Calculated properties

4H-SiC (P63mc) with Mn on 2.78% of the Si sites (1.3×10²¹ cm⁻³), periodic array of neutral dopants, site beside 4 C (quasi-cubic), at the undoped r2SCAN lattice, site symmetry 3m, no spin-orbit coupling
functional: r2SCAN
remark: not checked against measurements; another form is close in energy, and other methods may prefer it
shift on doping of the fourth-lowest level into which the conduction band edge splits (minority spin): 0.273 eV
spectral weight of the fourth-lowest level into which the conduction band edge splits (minority spin): 16 %
shift on doping of the fifth-lowest level into which the conduction band edge splits (minority spin): 0.733 eV
spectral weight of the fifth-lowest level into which the conduction band edge splits (minority spin): 10 %

zinc-blende SiC (3C, F-43m) with 3.12% Ti substitution on the C sublattice (1.5×10²¹ dopants/cm³), periodically repeated neutral impurity with 3m point symmetry, at the pure host's r2SCAN lattice constants, SOC not included
functional: LAK on r2SCAN geometries
remark: not checked against measurements; the conduction band edge is ill-defined
shift on doping of the fourth-lowest level into which the conduction band edge splits: 0.798 eV
spectral weight of the fourth-lowest level into which the conduction band edge splits: 8 %